Simulation summary

With one-shot HSE06 on r2SCAN+rVV10 orbitals and geometries, we obtain for a substrate-free HfO₂ film 6 cation layers thick, cut parallel to the (110) plane of the tetragonal P42/nmc crystal (1×2 slab supercell, both faces clean, symmetry constraints on, (hkl) in the 3.6 × 3.6 × 5.2 Å setting) (remark: not checked against measurements; keeps its phase only while its symmetry is held; the k-mesh can miss a band edge) an electron affinity from the bulk CBM, averaged over both surfaces of 2.94 eV.
Calculations on a free-standing (01-11) film of 2 cation layers cut from hexagonal (P-3m1) La2O3 (indexed on a 3.9 × 3.9 × 6.1 Å cell, bare) with HSE06 on r2SCAN+rVV10 geometries (remark: not checked against measurements; the k-mesh can miss a band edge) yield an electron affinity from the bulk CBM, averaged over both surfaces of 0.46 eV.